Calculated properties

We ran r²SCAN on interfacial Co at coincident Ru(0001)/TiN(001) (energetically preferred site, 1.01 nm² of interface per solute atom, 16:11 surface cells matched at 4.3°, mismatch strain of 3.1% and -0.2% taken up by TiN) (remark: an idealized interface, with no sites tried inside the TiN) and found that its shortest Co-Ti distance from the solute is 2.36 Å, its shortest Co-Ru distance from the solute is 2.43 Å, its shortest Co-N distance from the solute is 3.23 Å, its Bader charge of the Co solute is -0.14 e, its Hirshfeld magnetic moment of the Co solute is 1.17 μB and its Voronoi volume of the Co solute is 12.6 Å³.